{"formula": "tungsten disulphide", "sg": "No. 187", "xc": "r2SCAN", "electronic permittivity by r2SCAN": 9.35, "measured": "WS2 (3R, R3m): electronic permittivity = 19 (in the basal plane, 298 K, derived from reflectance at 0.83 um)"}
{"formula": "In2Ni2O5", "sg": "No. 164", "xc": "r2SCAN+U", "density [g/cm³]": 6.68, "energy above competing phases [meV/atom]": 205}